At the DFT-r2SCAN level, Pt$_{3}$Pd$_{7}$ (space group Amm2) shows a density of states within about 0.2 eV of the Fermi energy of 1.839 states/eV per atom.